DFT results

According to r2SCAN+rVV10, Mg2Hg4TeSSe4 (C2/m) has a cell volume per atom of 22.9 Å³ per atom.
According to PET-OMAD-S (machine-learned potential), ordered In0.25Al0.75Sb0.5As0.5 (No. 160) has an arithmetic mean of the Voigt and Reuss shear moduli of 27.78 GPa, a Young's modulus (Voigt–Reuss–Hill average) of 71.33 GPa, an elastic stiffness constant C11 of 98.45 GPa, an elastic stiffness constant C12 of 35.97 GPa, an elastic stiffness constant C13 of 30.10 GPa and an elastic stiffness constant C33 of 105.7 GPa.
At the HSE level, La2Rh (No. 166) (-2.4% biaxial strain in the (0001) plane) (remark: without LO-TO splitting) shows an ω_max(Γ) of 129 cm^-1.
At the r2SCAN+D3(BJ)+SOC level, ordered Al0.5In0.5Pt (No. 63) shows an average DOS within approximately ±0.2 eV of the Fermi level of 0.236 states/eV per atom.
According to r²SCAN, ordered Cu2ZrSe1.5S1.5 (No. 8) (-4.5% biaxial strain in the (001) plane, other dimensions held) has an E_strained − E_unstrained of 43.22 meV/atom and a mean in-plane stress σ∥ (positive = tensile) of -8.396 GPa.
According to r²SCAN, CoPdNi2 (No. 160) (+2.4% biaxial strain in the (0001) plane, other dimensions held) has a mean distance to the closest neighbouring atom of 2.500 angstrom, a shortest Co–X distance (X in the first shell) of 2.452 angstrom and a longest Co–X distance (X = first-shell neighbor) of 2.640 angstrom.
At the GGA-PBEsol level, ordered Sc0.5Ga0.25Al0.25N (No. 10) (remark: doubtful) shows an electron band mass of 0.41 mₑ.
At the rigid-ion Morse (force field) level, Mg2SnO4 (P-3m1) shows a cell volume per atom of 12.4 Å³ per atom.
At the r2SCAN-L level, ordered Si0.5Ge0.1Sn0.4 (No. 160) (remark: doubtful: it includes the strain energy of another functional's geometry) shows a heat of formation of 0.12 eV per atom.
According to rVV10, ordered Si0.5Ge0.5Cl2 (No. 31) has a frequency of the highest optical mode at Γ in the computed cell of 572.5 cm^-1 and an excess enthalpy over a mechanical mixture of Pnma SiCl2 and Pnma GeCl2 of 4.620 meV/atom.
At the GGA-PBEsol level, Sn7C (Pm) shows an average DOS within approximately ±0.2 eV of the Fermi level of 0.220 states/eV per atom.
At the PBEsol+D3(BJ) level, BaSr3Mg2As4 (Cm) (+1.5% uniaxial strain along [001], other dimensions held) shows a calculated direct band gap of 0.834 eV.
At the r²SCAN level, Rb4HgSb2 (No. 166) shows an electron band mass of 0.26 mₑ.
At the CHGNet 0.3.0 (machine-learned potential) level, Zn3SSeTe (No. 8) (+1.12% shear strain between [001] and [010]) shows an E_strained − E_unstrained of 0.211 meV/atom and a shear stress τ of 0.222 GPa.
At the PBEsol+SOC level, ordered VS1.5Se0.5 (No. 6) shows a net spin moment of 0.25 μB per atom.
At the GGA-PBEsol level, Pd2ZnAl (P4/mmm) shows an elastic stiffness constant C13 of 161.7 GPa, an elastic stiffness constant C33 of 172.2 GPa, an elastic stiffness constant C44 of 89.87 GPa, a Drude plasma energy ħω_p averaged over directions of 7.325 eV, a Drude plasma frequency for light polarized in the basal plane of 7.237 eV and a c-axis Drude plasma frequency of 7.498 eV.
At the evGW0@r2SCAN level, ordered AlP0.4As0.2Sb0.4 (No. 160) shows a calculated direct band gap of 1.404 eV.
According to vdW-DF2, Ba2AlSi (No. 38) has a cell volume per atom of 36.7 Å³ per atom.
At the LDA+U level, Cu6TaVTe8 (No. 115) shows a directionally averaged hole effective mass (harmonic mean) of 0.373 mₑ.
According to GGA-PBEsol, BaAu2SnS4 (No. 23) has a calculated band gap of 0.62 eV.
According to GGA-PBEsol, Y2TiRh3 (No. 123) has a room-temperature resistivity of 30.9 μΩ·cm.
At the CHGNet 0.3.0 (machine-learned potential) level, NiCu (No. 187) shows a cell volume per atom of 11.2 Å³ per atom.
According to GGA-PBEsol, α-tin has an average DOS within approximately ±0.4 eV of the Fermi level of 0.091 states/eV per atom, an arithmetic mean of the Voigt and Reuss shear moduli of 21.97 GPa, a Young's modulus (Voigt–Reuss–Hill average) of 56.10 GPa, an elastic stiffness constant C11 of 62.57 GPa, an elastic stiffness constant C12 of 31.55 GPa and an elastic stiffness constant C44 of 27.74 GPa. Measurements on Sn (Fd-3m) find a C11 of 69 GPa (semiconducting form), a C12 of 29.3 GPa (semiconducting form) and a C44 of 36 GPa (gray tin (α), single crystal). Measurements on Sn (body-centred tetragonal, I41/amd) find a shear modulus of 19 GPa. Measurements on Sn (tetragonal, I41/amd) find a Young's modulus of 49.9 GPa.
According to r²SCAN, hexagonal tungsten carbide (No. 187) (+6.75% shear strain between [0001] and [11-20]) has a frequency of the lowest Γ-point optical mode (negative values denote imaginary frequencies) of 493.1 cm^-1.